Computed values

| Crystal | Case | Theory | Ground-state q_Bader(Hf) [e] | Hf Bader charge (core-hole state, incl. hole charge) [e] |
|---|---|---|---|---|
| hydroxylated monoclinic HfO₂ (001) facet with 7.6 μ-OH groups per nm² | surface Hf atom (bonded to 6 O, and to N of the adsorbate; 1.1 Å below the adsorbate-free surface's top heavy atom) beside intact adsorbed HNMe2, adsorbate coverage of 0.95 per nm² | r2SCAN on r2SCAN+rVV10 geometries | 2.63 | 2.76 |